First-principles data

Calculations on BeAl2S4 [I-42m] with r²SCAN, at 300 K with vibrations yield a volume at 300 K with vibrations by r2SCAN of 19.39 Å³ per atom.